Simulation summary

crystal  system  theory  remark  initial-state Zn 1s binding energy relative to the average for zinc in the defect-free film [eV]  Zn 1s binding energy shift without final-state effects, relative to the same atom in the absence of the defect [eV]
a-InGaZnO4 at a low density of 5.24 g/cm³  Zn atom (bonded to 4 O; to 3 O without the defect; 3.75 Å from the defect) at interstitial H (charge -1; as H on metal; nearest metals Ga at 1.5 Å, Ga at 2.8 Å, Zn at 3.0 Å, Ga at 3.1 Å and Zn at 3.7 Å)  r2SCAN  not checked against measurements; a learned potential made the glass; usually not the lowest form at this charge; without the cell's charged background, about 0.2 eV higher per unit of positive charge; with the core hole its sign may differ  0.02  -0.61